According to DFT (r2SCAN), intermetallic PtAu$_2$In in I$\bar{4}$m2, no. 119 has a density of states within about 0.2 eV of the Fermi energy of 0.312 states/eV per atom, a mean magnitude of the group velocity on the Fermi surface of 9.529 10⁵ m/s, an isotropically averaged Drude plasma energy of 6.886 eV, an ω$_p$ (basal plane) of 6.060 eV, a Drude plasma energy ħω_p along the c axis of 8.295 eV and a product of resistivity and electron mean free path, averaged over directions of 11.25 10⁻¹⁶ Ω m².

According to DFT (PBEsol), Cs$_2$K$_2$Mg$_4$Bi$_3$Sb in I4mm, no. 107 has an E$_f$ of -0.53 eV atom⁻¹.

At the DFT (r2SCAN) level, Cs$_2$Mg$_2$Au$_2$Se$_3$S in Cm, no. 8 shows a mass density of 5.492 g/cm^3, a mean nearest-neighbour (NN) spacing of 2.662 Å, a length of lattice vector a of 14.51 Å, a unit-cell parameter b of 6.546 Å, a c lattice constant of 6.221 Å and an angle between the a and c axes of the conventional cell of 90.23 deg.

At the DFT (r2SCAN) level, Rb2TeBr4 in I4/mmm (remark: without LO-TO splitting) shows a top zone-centre optical mode of 156 cm⁻¹.

At the DFT (r2SCAN) level, magnesium zinc tungsten nitride (MgZn$_2$WN$_4$) in I$\bar{4}$2m, no. 121 shows a length of lattice vector a of 4.701 Å, a c lattice constant of 8.984 Å, a mass density of 6.605 g/cm^3 and a mean nearest-neighbour (NN) spacing of 1.942 Å.

According to MGGAC, intermetallic LaRuNi in Imma, no. 74 has a density of states within about 0.2 eV of the Fermi energy of 0.708 states/eV per atom.

At the DFT (r2SCAN) level, MgCdZnTe3 in P1 shows a lowest zone-center optical phonon frequency (negative if imaginary) of 35.73 cm⁻¹.

At the SOGGA level, osmium palladium arsenide (OsPdAs) in F$\bar{4}$3m, no. 216 shows a bulk elastic modulus of 233 GPa.